Computed values

Q: What does PET-OMAD-S (machine-learned potential) give for La4AuZn2Al (C2/m) (remark: doubtful: this method may have relaxed the cell to another structure than the given one)?
A: The highest phonon frequency at q = 0 for the cell used in the calculation is 216.6 cm-1.

Q: What does DFT-LDA give for germanium substituting for arsenic (GeAs) in hexagonal Nb₃AsTe₃ (P6₃/m, no. 176) (1 of 6 replaced)?
A: The electronic density of states near the Fermi level (within about 0.4 eV) is 0.460 states/eV per atom.

Q: What does TM give for a neutral Hg-on-S antisite in Cd2HgSTe2 (I-4m2) (30-atom cell)?
A: The calculated largest spacing between adjacent energy levels near the Fermi level is 0.683 eV and the calculated ε(lowest unoccupied) − ε(highest occupied) is 0.000 eV.

Task: estimate the EAM (force field) result for the (101̄0) facet of trigonal TaWCo₄ (P3̄m1, no. 164) (8.1 Å thick).
Answer: γ_surf 2.46 J/m^2